Calculated properties

| Crystal | Symmetry | Case | Functional | Remark | Result | lab value |
|---|---|---|---|---|---|---|
| TaIr3 | R-3m | (0001) slab, 4.5 Å thick | DFT-HSE06 | - | computed band gap 0.0 eV | - |
| MgHfZrPd | P4mm | - | DFT-PBEsol | - | elastic Debye temperature 284.6 K | - |
| half-Heusler HfRhAs | F-43m | - | DFT-r2SCAN | - | shear modulus (Hill average) 61.93 GPa; Young's modulus (Hill average) 165.4 GPa; elastic constant C11 228.7 GPa; elastic constant C12 137.2 GPa; elastic constant C44 75.87 GPa; Poisson's ratio (Hill average) 0.336 | - |
| Sc4FeCo3 | I4/mmm | - | PET-OMat-S (machine-learned potential) | - | lowest optical phonon at the zone centre (negative if imaginary) 135.2 cm⁻¹ | - |
| SrCaRu2O6 | Amm2 | H dopant on an O site (site 2 of 4), 1 in every 18 substituted | DFT-PBEsol | - | density of states within about 0.4 eV of the Fermi level 0.676 states/eV per atom | - |
| Na2ZnSn2S6 | Fdd2 | In dopant on a Sn site, 1 in every 8 substituted | DFT-r2SCAN | - | lattice constant a 13.11 Å; lattice constant b 23.74 Å; lattice constant c 7.302 Å; mean distance from the doped site to its 4 nearest neighbours 2.473 Å; change in volume per atom 0.263 % | - |
| SrNiSn2Pb | Imm2 | - | DFT-r2SCAN | - | density of states within about 0.4 eV of the Fermi level 0.360 states/eV per atom; energy of mixing from SrNiPb3 and SrNiSn3 in the I4mm structure 9.655 meV/atom | - |
| TaMoSiC3 | Cm | - | DFT-r2SCAN | - | lattice constant a 5.521 Å; lattice constant b 3.186 Å; lattice constant c 8.453 Å; density 7.617 g/cm³; mean distance to the nearest neighbour 1.981 Å; mean distance from Mo to its 4 nearest neighbours 2.062 Å | - |
| ramsdellite-type TiO2 | - | Sb dopant on a Ti site, x_Sb = 25% | GFN1-xTB (tight binding) | doubtful | computed widest gap near the Fermi level 0.771 eV | undoped TiO2 (phase not stated): band gap = 3.05 eV (above 800 K) |
| In3AlSbP2As | Ima2 | - | DFT-r2SCAN | - | formation energy -0.3 eV/atom | - |
| Fe4PtNi3 | R3m | (11-20) surface, 3.8 Å film | DFT-PBEsol | - | density of states within about 0.2 eV of the Fermi level 1.223 states/eV per atom | - |
| NiZnAl4 | I41/amd | - | SevenNet-l3i5 (machine-learned potential) | - | volume 16 Å³/atom | - |
| Ga2Al2NP3 | R3m | (11-20) surface, 5.5 Å film | DFT-HSE06 | - | computed smallest direct gap 1.448 eV | - |
| Bi2O2S | Pnnm | (001) slab, 9.5 Å thick | MS2 | - | electron affinity 4.2 eV | - |
| TiTa6W5 | Immm | (001) slab, 13.6 Å thick | HISS | - | density of states within about 0.2 eV of the Fermi level 0.674 states/eV per atom | - |
| Mg4Co | I4/m | neutral native Mg interstitial, supercell of 60 atoms, under cobalt-rich conditions | r2SCAN+rVV10 | doubtful: it includes the strain energy of another functional's geometry | formation energy 0.1 eV | - |
| V6Cu3Ag | Amm2 | - | DFT-r2SCAN | - | formation energy 0.1 eV/atom | - |
| SrZnO2 | P3121 | (10-10) surface, 6.5 Å film | DFT (LDA) | - | ionization energy 4.1 eV | - |
| La2FeGe4 | Amm2 | - | DFT-HSE06 | - | computed band gap 0.0 eV | - |
| CrAlB | P2/m | - | PBEsol+DMFT | - | largest lasting moment of a d shell in the paramagnet 0.241 μB; largest instantaneous moment of a d shell 1.871 μB; mass enhancement of the quasiparticles 1.235 | - |
| CoNi3 | R-3m | (11-20) slab, 3.7 Å thick | EAM (force field) | - | surface energy 2.1 J/m2 | - |
| TiW3N4 | Imm2 | neutral N monovacancy (next to 2 Ti and 4 W), 32-atom supercell, elemental reference states | DFT-PBEsol | - | formation energy 2.4 eV | - |
| La3Zn2Sn2 | Immm | - | DFT-r2SCAN | - | volume 29 Å³/atom | - |
| Ta6MoC7 | C2/m | neutral Ta monovacancy (site 1 of 3), 42-atom supercell | DFT-PBEsol | - | density of states within about 0.4 eV of the Fermi level 0.301 states/eV per atom | - |